1. YZnSn (P63/mmc), Lu substituting for Y (next to 6 Zn), 1 in 12: DFT-HSE06 substitution energy 0.39 eV
2. rhombohedral Nb2V2C3 (R3m), Mn_Nb (6-fold site), sublattice concentration 1/8: mBEEF (remark: doubtful: it includes the strain energy of another functional's geometry) substitution energy 2.48 eV